Calculated properties

HSE06 on r2SCAN geometries predicts that an In atom (bonded to 5 O; to 6 O without the defect; 3.85 Å from the defect) at an O vacancy (charge +2; the missing O was bonded to 2 In and 1 Zn; nearest metals In at 2.4 Å, Zn at 2.6 Å, In at 2.8 Å, In at 3.0 Å and In at 3.1 Å) in amorphous In-Zn oxide (In:Zn = 2:1) (remark: such values missed their lab check, which had only other elements; a learned potential made the glass) has a nuclear quadrupole interaction constant C_Q(¹¹⁵In) of -242 MHz.
HSE06 on r2SCAN geometries gives an In atom (bonded to 5 O; 3.79 Å from the defect) at interstitial H (charge -1; as H on metal; nearest metals In at 1.9 Å, In at 2.0 Å, In at 2.9 Å, In at 3.1 Å and In at 3.3 Å) in amorphous InZnO_x (In/Zn = 5/1) (remark: such values missed their lab check, which had only other elements; a learned potential made the glass; usually not the lowest form at this charge; includes a lasting rearrangement of the glass) a nuclear quadrupole interaction constant C_Q(¹¹⁵In) of 236 MHz.
HSE06 on r2SCAN geometries predicts that an In atom (neighbours O at 2.14, 2.17, 2.24, 2.25 and 2.40 Å; H at 1.72 Å; nearest metal Ga at 3.11 Å; 1.72 Å from the defect) at interstitial H (charge -1; as H on metal; nearest metals In at 1.7 Å, Ga at 2.3 Å, Ga at 2.7 Å, Ga at 2.9 Å and Ga at 3.0 Å) in amorphous InGaO_x (In/Ga = 1/5) (remark: such values missed their lab check, which had only other elements; a learned potential made the glass; usually not the lowest form at this charge; includes a lasting rearrangement of the glass) has a nuclear quadrupole interaction constant C_Q(¹¹⁵In) of -429 MHz and an EFG asymmetry parameter η of 0.67.
r²SCAN gives an In atom (bonded to 5 O; 3.52 Å from the defect) at an O vacancy with one H 3.4 Å away (charge -1; as H on metal; the missing O was bonded to 4 Zn; the metals nearest to the vacant site are In at 1.8 Å, Zn at 1.9 Å, Zn at 1.9 Å, Zn at 2.7 Å and Zn at 3.1 Å) in amorphous InZnO_x (In/Zn = 1/3) (remark: such values missed their lab check, which had only other elements; a learned potential made the glass; it may ionize in a larger cell; metals trap two of the electrons, and in HSE06 such forms are almost never as stable as charge +1; the sign means little, as η is near 1) a nuclear quadrupole interaction constant C_Q(¹¹⁵In) of 263 MHz and an EFG asymmetry parameter η of 0.94.
LAK on r2SCAN geometries predicts that an In atom (bonded to 6 O; to 5 O without the defect; 3.15 Å from the defect) at interstitial H (charge -1; as H on metal; nearest metals Ga at 1.6 Å, Zn at 1.9 Å, Zn at 3.1 Å, In at 3.2 Å and In at 3.3 Å) in amorphous 2:1:3 indium-gallium-zinc oxide (remark: such values missed their lab check, which had only other elements; a learned potential made the glass; usually not the lowest form at this charge; includes a lasting rearrangement of the glass) has a nuclear quadrupole interaction constant C_Q(¹¹⁵In) of -415 MHz.
LAK on r2SCAN geometries gives an In atom (bonded to 6 O; 3.75 Å from the defect) at an O vacancy (charge +2; the missing O was bonded to 3 In and 1 Zn; nearest metals In at 2.0 Å, Zn at 2.2 Å, In at 2.2 Å, In at 2.9 Å and Zn at 3.1 Å) in amorphous 10:1:1 indium-gallium-zinc oxide (remark: such values missed their lab check, which had only other elements; a learned potential made the glass; includes a lasting rearrangement of the glass) a nuclear quadrupole interaction constant C_Q(¹¹⁵In) of -421 MHz.
LAK on r2SCAN geometries predicts that an In atom (bonded to 4 O at 2.04 to 2.12 Å) in amorphous 3:2:1 indium-gallium-zinc oxide (pristine structure from quench run 5) (remark: such values missed their lab check, which had only other elements; a learned potential made the glass) has a nuclear quadrupole interaction constant C_Q(¹¹⁵In) of -238 MHz.
HSE06 on r2SCAN geometries gives an In atom (bonded to 4 O; 3.06 Å from the defect) at an O vacancy holding one H (charge -1; as H on metal; the missing O was bonded to 4 Zn; nearest metals Zn at 1.6 Å, Zn at 1.8 Å, Zn at 1.8 Å, Zn at 2.3 Å and Zn at 3.1 Å) in amorphous 1:3:6 indium-gallium-zinc oxide (remark: such values missed their lab check, which had only other elements; a learned potential made the glass; metals trap two of the electrons, and in HSE06 such forms are almost never as stable as charge +1) a nuclear quadrupole interaction constant C_Q(¹¹⁵In) of 173 MHz.
HSE06 on r2SCAN geometries predicts that an In atom (bonded to 5 O; to 6 O without the defect; 2.71 Å from the defect) at an O vacancy (charge 0; the missing O was bonded to 4 In; nearest metals In at 1.9 Å, In at 2.2 Å, In at 2.3 Å, In at 2.7 Å and In at 3.9 Å) in amorphous 4:1:1 indium-gallium-zinc oxide (remark: such values missed their lab check, which had only other elements; a learned potential made the glass) has a nuclear quadrupole interaction constant C_Q(¹¹⁵In) of -191 MHz.
LAK on r2SCAN geometries gives an In atom (bonded to 6 O; 3.18 Å from the defect) at interstitial H (charge -1; as a hydroxyl; nearest metals In at 2.7 Å, In at 2.8 Å, In at 2.9 Å, In at 3.2 Å and In at 3.7 Å) in am-In2O3 (remark: such values missed their lab check, which had only other elements; a learned potential made the glass; metals trap two of the electrons, and in HSE06 such forms are almost never as stable as charge +1) a nuclear quadrupole interaction constant C_Q(¹¹⁵In) of 171 MHz.
LAK on r2SCAN geometries predicts that an In atom (bonded to 5 O; to 6 O without the defect; 3.92 Å from the defect) at an O vacancy holding two H (charge +2; as one H on metal and a hydroxyl; the missing O was bonded to 1 In and 2 Ga; nearest metals Ga at 1.8 Å, Ga at 2.0 Å, In at 2.6 Å, In at 3.3 Å and In at 3.3 Å) in amorphous InGaO_x (In/Ga = 2/1) (remark: such values missed their lab check, which had only other elements; a learned potential made the glass; includes a lasting rearrangement of the glass; the sign means little, as η is near 1) has a nuclear quadrupole interaction constant C_Q(¹¹⁵In) of 93 MHz.
r²SCAN predicts that an In atom (bonded to 6 O; 3.49 Å from the defect) at an O vacancy holding one H (charge -1; as H on metal; the missing O was bonded to 2 In, 1 Ga and 1 Zn; nearest metals In at 1.8 Å, Zn at 1.9 Å, Ga at 2.3 Å, In at 2.6 Å and Zn at 3.0 Å) in am-InGaZnO4 (remark: such values missed their lab check, which had only other elements; a learned potential made the glass; it may ionize in a larger cell; metals trap two of the electrons, and in HSE06 such forms are almost never as stable as charge +1) has a nuclear quadrupole interaction constant C_Q(¹¹⁵In) of -235 MHz and an EFG asymmetry parameter η of 0.43.